[PET-MAD-S 1.6 (machine-learned potential)] Sc2RuPd (110) surface (P4/mmm), slab thickness = 4.6 Å: E_surf = 1.73 J m⁻²
[HSE06] Zr3AgZn2 (P4/mmm), point defect Hf_{Zr} (13-fold site), substituted fraction x = 1/12 (remark: doubtful: it relaxed to a cell whose proportions differ from the given one's by over 8%): density of states within about 0.4 eV of the Fermi energy = 0.525 states/eV per atom
[PBEsol] Hf2Al2Si2C5 (R3m), Pb substituting for Al (3-fold site), 1 in 8: density of states within about 0.4 eV of the Fermi energy = 0.222 states/eV per atom
[PBEsol] Mo7Cr (R-3m), point defect Mo_{Cr}×, 32-atom simulation cell: density of states within about 0.4 eV of the Fermi energy = 0.718 states/eV per atom
[PBEsol] Ag8Si3GeS12 (P1): ΔH_f = -0.34 eV atom⁻¹
[r²SCAN+SOC] ScZrAl (100) surface (I4mm), slab thickness = 11.0 Å: calculated bandgap energy = 0.00 eV
[r²SCAN+rVV10] Rb2MnI6 (111) surface (Fm-3m), slab thickness = 12.8 Å: largest local spin magnetic moment μ_spin = 3.623 μ_B
[HSE06] δ-Pd2Al3 (P-3m1), point defect Be_{Pd}, substituted fraction x = 1/18: substitution energy E_sub = 2.35 eV
[PBEsol] Pd5Cu2Sb (Fmmm), point defect Zn_{Cu}, substituted fraction x = 1/8: substitution energy E_sub = -1.08 eV
[PBEsol] CrRh2Co (I4/mmm), (100) surface, 7.4 Å film (remark: doubtful): calculated bandgap energy = 0.00 eV
[PBEsol] CaPd2Zn2 (I4/mmm), neutral Pd vacancy (4-fold site), 30-atom cell: density of states within about 0.4 eV of the Fermi energy = 0.359 states/eV per atom
[r²SCAN] In4Ga3PAs6 (P1), neutral In vacancy (site 1 of 4), 28-atom cell (remark: doubtful: the moment doesn't fit the electron count, so bands are partly filled on this k-mesh): calculated largest energy gap near the Fermi level = 0.376 eV, calculated E_gap (HOMO-LUMO) = 0.000 eV
[HSEsol] TiNb2 (100) surface (I4/mmm), slab thickness = 11.4 Å (remark: doubtful: it includes the strain energy of another functional's geometry): E_surf = 2.17 J m⁻²
[PBEsol] FeIr2Pt, (100)-oriented slab, thickness ≈ 8 Å, Mn substituted for the outermost Fe: net magnetization = 0.91 μ_B/atom
[HISS+SOC] PdAgF4 (001) surface (P21/c), slab thickness = 5.6 Å (remark: doubtful: a missing or small moment may come from starting with too little spin, or none): calculated bandgap energy = 0.00 eV
[r²SCAN+rVV10] LiCoSO4F (P-1), Bi substituting for Co (site 1 of 2), 1 in 4: total magnetic moment per cell = 8 μ_B, largest local spin magnetic moment μ_spin = 2.452 μ_B
[DD-r²SCANH] wurtzite MgTe (P63mc): calculated largest energy gap near the Fermi level = 4.112 eV, calculated E_gap (HOMO-LUMO) = 4.112 eV [expt.: band gap 3.49 eV (β, wurtzite, direct)]
[MACE-MPA-0+D3(BJ) (machine-learned potential)] MgV2Cl6 (C2/m) (remark: not the ground state): G_VRH = 13.27 GPa, VRH Young's modulus = 34.09 GPa, ν_VRH = 0.285
[r²SCAN] BaSr2Au6 (P6/mmm), (10-10) surface, 7.1 Å film (remark: doubtful): WF = 3.43 eV
[r²SCAN+D4] LaH2Cl (R-3m), 2D slab, 2-layer: energy of cleavage = 0.17 J m⁻²
[WC] Sr2Pd2Ag (100) surface (P4/mbm), slab thickness = 11.1 Å (remark: doubtful: it includes the strain energy of another functional's geometry): E_surf = 0.96 J m⁻²
[PBEsol] Mg4SeTe3 (11-20) surface (R3m), slab thickness = 6.7 Å: conduction band minimum below the vacuum level = 3.42 eV
[MACE-MPA-0 (machine-learned potential)] LaScTiIr2 (I-4m2): single-crystal elastic constant C44 = 15.72 GPa, ν_VRH = 0.406, polycrystalline longitudinal sound velocity = 3.821 km s⁻¹, transverse sound velocity v_t of the polycrystalline aggregate = 1.517 km s⁻¹, elastic-constant Debye temperature T_D = 184.6 K
[PBEsol] MnAu5Ni6 (Pmm2) (remark: doubtful): net magnetization = 0.49 μ_B/atom